{"compound": "h-boron nitride", "space_group": "P63/mmc", "system": "B-site Si (SiB), at the measured lattice, charge 0, spin 1/2, about C3v symmetry, nucleus: B with 3 N at 1.43 to 1.46 Å, 2.63 Å from the atom with the most spin, mean of 6 alike", "method": "r2SCAN on HSE06 geometries", "remark": "in a test radical the isotropic part was over 25% off the all-electron value", "isotropic hyperfine parameter a for ¹¹B [MHz]": -1.31, "b(¹¹B) (A∥ = a + 2b) [MHz]": -0.73}